Calculated properties

According to BEEF-vdW, titanium incorporated on the tin sublattice (Ti_Sn) in fluorite-type PtSn₂ (1/16 substitution) (remark: doubtful: it includes the strain energy of another functional's geometry) has a substitution energy of -0.61 eV. According to HSE06, nitrogen incorporated on the oxygen sublattice (N_O) (site 5 of 8) in Hf₂SnGeO₈ (#6) (1/16 substitution) (remark: doubtful: it includes the strain energy of another functional's geometry) has a substitution energy of 5.48 eV. At the r2SCAN level, rhodium incorporated on the nickel sublattice (Rh_Ni) in L12 PtNi₃ (1/24 substitution) shows a substitution energy of 0.16 eV. According to PBEsol, Sn substituting for Ge (site 7 of 7) in Ge7Si5C2 (R3m) (1 in 21) has a substitution energy of 0.89 eV. According to r2SCAN, oxygen incorporated on the nitrogen sublattice (O_N) (next to 6 Ti) in HfTi₂N₃ (#129) (1/24 substitution) has a substitution energy of -1.73 eV. At the HSE06 level, gallium incorporated on the silicon sublattice (Ga_Si) in LaRhSi (#198) (1/8 substitution) (remark: doubtful: it includes the strain energy of another functional's geometry) shows a substitution energy of 0.93 eV. According to OFR2, tantalum incorporated on the zirconium sublattice (Ta_Zr) in ScZrP₂ (#166) (1/7 substitution) (remark: doubtful: it includes the strain energy of another functional's geometry) has a substitution energy of 1.91 eV. According to r²SCAN+rVV10, Pd substituting for Zn in ZnO (F-43m) (1 in 16) has a substitution energy of 4.57 eV. At the PBEsol+D3(BJ) level, silicon incorporated on the gallium sublattice (Si_Ga) (site 3 of 6) in Ga₆P₅Sb (#156) (1/18 substitution) (remark: doubtful: it includes the strain energy of another functional's geometry) shows a substitution energy of 1.11 eV. According to r2SCAN, potassium incorporated on the barium sublattice (K_Ba) (site 1 of 2) in Ba₂PtCu (#160) (1/14 substitution) has a substitution energy of 0.88 eV. According to r2SCAN, Be substituting for Ga (site 2 of 2) in CaGa4O7 (C2/c) (1 in 8) has a substitution energy of 1.23 eV. According to rev-vdW-DF2, lutetium incorporated on the yttrium sublattice (Lu_Y) (site 2 of 4) in Y₄CuSn₈ (#25) (1/8 substitution) (remark: doubtful: it includes the strain energy of another functional's geometry) has a substitution energy of 0.49 eV.